Simulation summary

With r2SCAN+SOC, we obtain for W4Si3Ge5 (Imm2) (under 10 GPa) a calculated band gap of 0.00 eV.